Calculated properties

formula & case & method & remark & ⁶⁷Zn quadrupolar coupling constant C_Q [MHz] \\
\hline
amorphous In-Zn oxide (In:Zn = 1:3) & Zn atom (bonded to 4 O at 1.98 to 2.05 Å), defect-free, quenched sample 2 & LAK on r²SCAN geometries & such values missed their lab check; a learned potential made the glass & -14.1 \\